Simulation summary

Ti$_{2}$AlAg (space group P4/mmm) was studied in MACE-MPA-0 (machine-learned potential), where its mean atomic volume equals 16.5 Å³ per atom.
NiAg$_{5}$ (space group Cmmm) (-0.75% (001) biaxial strain) was studied in MACE-MPA-0 (machine-learned potential), where its energy difference ΔE with respect to the unstrained lattice equals 0.482 meV/atom and its mean in-plane stress σ$_{∥}$ (positive = tensile) equals -0.627 GPa.
Within DFT (PBEsol), CaPtMnSi$_{2}$ (space group I-4m2) is found to have a lowest zone-center optical phonon frequency (negative if imaginary) of 156.6 cm-1.
Within SevenNet-0 (machine-learned potential), Ga4GeSb2Se (space group I-42m) is found to have an isotropic shear modulus μ (Hill approximation) of 14.74 GPa, an E$_{VRH}$ of 38.99 GPa, a c$_{11}$ of 52.52 GPa, a c$_{12}$ of 30.55 GPa, a c$_{13}$ of 27.88 GPa and a c$_{33}$ of 52.54 GPa.
Within DFT (PBEsol), Au3SiF7 (space group Cm) (on the lattice of Ag3SiF7) is found to have a nearest-neighbor distance averaged over all atoms of 1.879 Å and an average first-shell bond length around the Au site of 2.568 Å.
Within r2SCAN meta-GGA, BeZn$_{3}$TeS$_{3}$ (space group R3m) is found to have a mean atomic volume of 20.2 Å³ per atom.
Within DFT (PBEsol), ordered Sc$_{0.125}$Al$_{0.875}$N (space group P3m1) (remark: without LO-TO splitting) is found to have a highest Γ-point phonon frequency of 843 cm-1.
Ba$_{4}$Li$_{3}$AgAs$_{4}$ (space group Imm2) was studied in DFT (PBEsol) (remark: doubtful), where its average electron effective mass equals 0.36 m_e.
Within MACE-MPA-0 (machine-learned potential), Ta$_{4}$N$_{2}$PAs (space group P-6m2) is found to have a mean atomic volume of 13.4 Å³ per atom.
CdPtF$_{6}$ (space group R-3) was studied in PET-OMat-S (machine-learned potential), where its lowest zone-center optical phonon frequency (negative if imaginary) equals 107.0 cm-1.
RbBiSe$_{2}$ (space group R-3m) was studied in WC, where its average electron effective mass equals 0.17 m_e.
LaGaSe$_{2}$ (space group P2$_{1}$) ((001) plane strained biaxially by +3%, remaining dimensions unchanged) was studied in MACE-MPA-0 (machine-learned potential) (remark: without LO-TO splitting), where its highest Γ-point phonon frequency equals 178 cm-1.
Within HSEsol, BaIrGeO$_{6}$ (space group P312) (remark: not the ground state) is found to have a magnetization M of 0.33 μ_B/atom.
Within r2SCAN meta-GGA, PbTi$_{2}$SnO$_{6}$ (space group R3m) (remark: doubtful: the cells may differ in a second way, such as a distortion that only some of them made, so their differences needn't come from the stated change) is found to have a lowest zone-center optical phonon frequency (negative if imaginary) of 68.26 cm-1.
Nb$_{2}$NiRh$_{3}$Al$_{6}$ (space group I4mm) was studied in DFT (PBEsol), where its density of states N(E) averaged over approximately E$_{F}$ ± 0.4 eV equals 0.434 states/eV per atom, its isotropic shear modulus μ (Hill approximation) equals 86.99 GPa, its E$_{VRH}$ equals 224.9 GPa, its largest normal-mode wavenumber at the simulation cell's Brillouin-zone center equals 389.9 cm-1, its ΔH$_{mix}$ relative to NbNi$_{2}$Al$_{3}$ (P4/mmm) and NbRh$_{2}$Al$_{3}$ (P4/mmm) equals 15.16 meV/atom and its Hill-averaged Poisson ratio equals 0.293.
Within DFT (PBEsol), ZnPbAsSb (space group Cc) is found to have a density of states N(E) averaged over approximately E$_{F}$ ± 0.2 eV of 0.104 states/eV per atom.